Calculated properties

r2SCAN predicts that monoclinic Nb3Ba3HO8 in C2/m, #12 has an average volume per atom of 13.9 Å3/atom. r2SCAN gives Mg2Rh5ZnB2 in P4/mbm an average volume per atom of 12.7 Å3/atom.